Calculated properties

crystal	symmetry	system	theory	remark	result	lab value
LiInHf₂O₆	Pmm2	-	DFT (PBE)	doubtful	hole mass (harmonic mean over directions) 3.893 m_e	-
YScGaN₃	P3m1	-	DFT (PBEsol)	-	hole mass (harmonic mean over directions) 0.615 m_e; shear modulus (Hill average) 81.12 GPa; Young's modulus (Hill average) 213.7 GPa; elastic constant C11 347.9 GPa; elastic constant C12 140.2 GPa	-
TiO₂	Pnma	+1.5% shear, axes [100] and [010]	PBEsol+U	-	hole mass (harmonic mean over directions) 2.972 m_e	unstrained TiO2 (anatase, I41/amd): hole mass 0.8 m_e
Mg₂ZnO₃	P3m1	(0001) biaxial strain, ε_∥ = -2.4%, ε_⊥ = 0	mBJ	-	hole mass (harmonic mean over directions) 1.449 m_e	-
SrAl₂TiO₆	I4̄2m	-	AM05	-	hole mass (harmonic mean over directions) 1.017 m_e	-
GaSc₂BN₄	Pm	-	DFT (PBE)	-	hole mass (harmonic mean over directions) 1.210 m_e	-
ordered HfS₁.₇₅Se₀.₂₅	R3m	-	DFT (PBE)	-	hole mass (harmonic mean over directions) 0.503 m_e	-
h-BN	P6₃/mmc	(0001) biaxial strain, ε_∥ = +3%, ε_⊥ = 0	r2SCAN meta-GGA	doubtful	hole mass (harmonic mean over directions) 1.145 m_e	-